Calculations on MgZnO₂ in No. 21 with HSE yield a theoretical maximum bandgap in the neighbourhood of the Fermi energy of 3.713 eV and a theoretical E_gap (HOMO-LUMO) of 3.713 eV. As measured, Mg0.5Zn0.5O (alloy) has a band gap of 4.5 eV (film). With HSE, we obtain for SrAl₂Se₂Te₂ in No. 66 a theoretical maximum bandgap in the neighbourhood of the Fermi energy of 2.907 eV and a theoretical E_gap (HOMO-LUMO) of 2.907 eV. Calculations on bismuth substituting for copper (BiCu) in chalcopyrite CuBSe₂ (1 out of 10) with HSE yield a theoretical maximum bandgap in the neighbourhood of the Fermi energy of 1.292 eV and a theoretical E_gap (HOMO-LUMO) of 0.697 eV. Calculations on LiI in Fm-3m with HSE yield a theoretical maximum bandgap in the neighbourhood of the Fermi energy of 5.217 eV and a theoretical E_gap (HOMO-LUMO) of 5.217 eV. Experimentally, LiI (Fm-3m) has a band gap of 6.0 eV. With HSE, we obtain for copper substituting for zinc (CuZn) in ZnGeSn₂O₆ in No. 146 (1 out of 4) a theoretical maximum bandgap in the neighbourhood of the Fermi energy of 1.308 eV, a theoretical E_gap (HOMO-LUMO) of 0.000 eV, a total magnetization of the cell of 1 Bohr magnetons and a highest spin magnetic moment among all atomic sites of 0.076 Bohr magnetons. Calculations on SrSbAsO₆ in No. 149 with r²SCAN yield a theoretical maximum bandgap in the neighbourhood of the Fermi energy of 3.908 eV and a theoretical E_gap (HOMO-LUMO) of 3.908 eV. Calculations on Ag₂HgSiS₂Se₂ in No. 5 with r²SCAN yield a theoretical maximum bandgap in the neighbourhood of the Fermi energy of 0.647 eV and a theoretical E_gap (HOMO-LUMO) of 0.647 eV. Calculations on a neutral Sn vacancy in Mg2HfSnO6 in R3 (40-atom cell) with HSE yield a theoretical maximum bandgap in the neighbourhood of the Fermi energy of 2.743 eV, a theoretical E_gap (HOMO-LUMO) of 0.000 eV, a total magnetization of the cell of 4 Bohr magnetons and a highest spin magnetic moment among all atomic sites of 0.768 Bohr magnetons. Calculations on NaInGe2O6 in C2/c with GGA-PBEsol yield a theoretical maximum bandgap in the neighbourhood of the Fermi energy of 2.486 eV and a theoretical E_gap (HOMO-LUMO) of 2.486 eV. Calculations on a neutral K vacancy in K2PdF6 in P-3m1 (27-atom cell) with AM05 yield a theoretical maximum bandgap in the neighbourhood of the Fermi energy of 1.944 eV and a theoretical E_gap (HOMO-LUMO) of 0.000 eV. Calculations on platinum substituting for tantalum (PtTa) in Ca₂Ta₂O₇ (calcium pyrotantalate) in No. 227 (1 out of 8) with PBEsol0 yield a theoretical maximum bandgap in the neighbourhood of the Fermi energy of 3.006 eV, a total magnetization of the cell of 1 Bohr magnetons and a highest spin magnetic moment among all atomic sites of 0.201 Bohr magnetons. With GGA-PBEsol, we obtain for a neutral vacant silicon site (VSi) in Na₄BeAlSi₄O₁₂Cl in No. 82 (46-atom simulation cell) a theoretical maximum bandgap in the neighbourhood of the Fermi energy of 3.350 eV and a theoretical E_gap (HOMO-LUMO) of 0.149 eV.